{"compound": "tetragonal YBiO2I2", "space_group": "P4mm, tetragonal", "system": "nanosheet, layer count 1", "method": "rVV10", "remark": "doubtful", "ionization potential (IP) [eV]": 6.28}
{"compound": "Ni2AuIn2", "space_group": "P4/mbm", "system": "(100) surface, 10.3 Å film", "method": "r²SCAN", "surface energy per unit area [J m-2]": 1.44}
{"compound": "hexagonal Y4GaN3", "space_group": "P6_3/mmc, hexagonal", "method": "HISS", "electronic density of states near the Fermi level (within about 0.4 eV) [states/eV per atom]": 0.189}
{"compound": "tetragonal MgCoGe", "space_group": "P4/nmm, tetragonal", "system": "point defect Ir_Co, 1-in-8 replacement", "method": "PBEsol", "electronic density of states near the Fermi level (within about 0.4 eV) [states/eV per atom]": 0.574}
{"compound": "tetragonal V3Te2", "space_group": "I4/mmm, tetragonal", "system": "point defect Se_Te, 1-in-10 replacement", "method": "rev-vdW-DF2", "electronic density of states near the Fermi level (within about 0.4 eV) [states/eV per atom]": 0.733}
{"compound": "(0001) trigonal Co2Pt3Ni surface", "space_group": "P-3m1, trigonal", "system": "slab thickness = 6.4 Å", "method": "r2SCAN+rVV10", "highest spin moment of any atom [Bohr magnetons]": 2.145}
{"compound": "In2Al", "space_group": "C2/c", "system": "(001) surface, 13.3 Å film", "method": "r2SCAN+D3(BJ)-ATM+SOC", "surface energy per unit area [J m-2]": 0.64}
{"compound": "(1 1 0) cubic MgPd2Ga surface", "space_group": "Fm-3m, cubic", "system": "slab thickness = 4.4 Å", "method": "PBEsol", "electronic density of states near the Fermi level (within about 0.2 eV) [states/eV per atom]": 0.491}
{"compound": "monoclinic Ti2MnTe6", "space_group": "C2/m, monoclinic", "system": "nanosheet, layer count 1", "method": "HISS", "highest spin moment of any atom [Bohr magnetons]": 4.132}
{"compound": "(1 1 0) tetragonal Y2AuAg3 surface", "space_group": "P4mm, tetragonal", "system": "slab thickness = 10.4 Å", "method": "SOGGA", "remark": "doubtful: it includes the strain energy of another functional's geometry", "surface energy per unit area [J m-2]": 1.14}
{"compound": "rhombohedral In7P3As4", "space_group": "R3m, rhombohedral", "method": "HSE06", "calculated width of the largest electronic gap close to EF [eV]": 0.712, "calculated gap between the highest occupied and lowest unoccupied levels [eV]": 0.712}
{"compound": "Hf2CuGa2", "space_group": "P4/mbm", "method": "PET-OMAD-S (machine-learned potential)", "ΔEf [eV/atom]": -0.45}
{"compound": "(1 1 0) monoclinic Zr2Ti3Ni2 surface", "space_group": "C2/m, monoclinic", "system": "slab thickness = 14.3 Å", "method": "PBEsol", "surface energy per unit area [J m-2]": 2.30}
{"compound": "monoclinic Ca3YZr2N6", "space_group": "C2/m, monoclinic", "method": "LDA", "calculated band gap Eg [eV]": 0.00}
{"compound": "orthorhombic ditantalum pentoxide (Ta2O5)", "space_group": "Cmmm, orthorhombic", "system": "point defect Na_Ta, 1-in-8 replacement", "method": "r²SCAN", "lattice parameter a [Å]": 3.875, "lattice parameter b [Å]": 13.13, "unit-cell parameter c [Å]": 3.865, "mean dopant–neighbour distance over the 6 closest atoms [Å]": 2.304, "atomic volume change ΔΩ/Ω0 [%]": 1.448}
{"compound": "rhombohedral La3SO3", "space_group": "R-3, rhombohedral", "system": "neutral point defect Cu_i, 28-atom host supercell, chemical potentials taken from the elemental phases", "method": "r²SCAN", "defect formation enthalpy ΔHf [eV]": 0.79}
{"compound": "Mg3ZrIr4", "space_group": "P4/mmm", "system": "Ru substituting for Ir, 1 in 16", "method": "HSE06", "electronic density of states near the Fermi level (within about 0.4 eV) [states/eV per atom]": 0.305}
{"compound": "PtAg2Cu3", "space_group": "Pmmm", "system": "Cd substituting for Ag, 1 in 12", "method": "r2SCAN+D3(BJ)", "electronic density of states near the Fermi level (within about 0.4 eV) [states/eV per atom]": 0.306}
{"compound": "rhombohedral perovskite lanthanum aluminium oxide", "system": "Bi dopant on an Al site, substitution level 1/8", "method": "r²SCAN", "substitution energy [eV]": 9.33}
{"compound": "rhombohedral Sr3MgY3S8", "space_group": "R-3m, rhombohedral", "system": "neutral point defect Vac_Sr, simulation box of 30 atoms", "method": "r²SCAN", "electronic density of states near the Fermi level (within about 0.4 eV) [states/eV per atom]": 0.000}
{"compound": "rhombohedral La8Ir3Te4Se", "space_group": "R-3m, rhombohedral", "method": "OFR2", "electronic density of states near the Fermi level (within about 0.4 eV) [states/eV per atom]": 0.725}
{"compound": "Nb2W5", "space_group": "R-3m", "system": "(0001) surface, 12.9 Å film", "method": "PBEsol", "electronic density of states near the Fermi level (within about 0.2 eV) [states/eV per atom]": 0.689}
{"compound": "rhombohedral Rb3K2AuBi2", "space_group": "R-3m, rhombohedral", "system": "neutral point defect Vac_Au, simulation box of 32 atoms", "method": "M06-SX", "remark": "doubtful", "calculated width of the largest electronic gap close to EF [eV]": 0.509, "calculated gap between the highest occupied and lowest unoccupied levels [eV]": 0.509}
{"compound": "monoclinic HfZrVTe6", "space_group": "Cm, monoclinic", "method": "r2SCAN+D3(BJ)", "remark": "doubtful: it includes the strain energy of another functional's geometry", "ΔEf [eV/atom]": -0.80}
{"compound": "rhombohedral Ti3W3Al2", "space_group": "R32, rhombohedral", "method": "r²SCAN", "lattice parameter a [Å]": 7.129, "unit-cell parameter c [Å]": 8.593, "D_calc [g/cc]": 9.868, "mean distance to the closest neighbouring atom [Å]": 2.568, "shortest nearest-neighbor distance [Å]": 2.510}
{"compound": "(0 1 0) orthorhombic beryllium silicon nitride surface", "system": "slab thickness = 8.6 Å", "method": "rSCAN", "remark": "doubtful: it includes the strain energy of another functional's geometry", "surface energy per unit area [J m-2]": 2.62}
{"compound": "(1 0 0) CrB-type YGe surface", "system": "slab thickness = 10.6 Å", "method": "PBEsol+D3(BJ)", "surface energy per unit area [J m-2]": 2.15}
{"compound": "tetragonal BeZnSi2P4", "space_group": "I-4, tetragonal", "method": "HSE06", "calculated width of the largest electronic gap close to EF [eV]": 1.990, "calculated gap between the highest occupied and lowest unoccupied levels [eV]": 1.990}
{"compound": "TiNbVIr", "space_group": "F-43m", "system": "(110) surface, 6.5 Å film", "method": "r²SCAN", "electronic density of states near the Fermi level (within about 0.2 eV) [states/eV per atom]": 1.009}
{"compound": "tetragonal NbIr", "space_group": "P4/mmm, tetragonal", "method": "r2SCAN+rVV10+SOC", "electronic density of states near the Fermi level (within about 0.4 eV) [states/eV per atom]": 0.813}
{"compound": "tetragonal Ag5Cu3", "space_group": "I4mm, tetragonal", "method": "r²SCAN", "electronic density of states near the Fermi level (within about 0.2 eV) [states/eV per atom]": 0.248}
{"compound": "tetragonal LaRhP", "space_group": "I4_1md, tetragonal", "method": "r²SCAN", "volume [Å^3/atom]": 20.6}